First-principles data

threefold N in HfO2, 6 nm on 1.28 nm of SiO2; HSE06 trap levels in multiphonon rate equations with Poisson's equation; log10 of the threshold voltage shift in mV: 0.718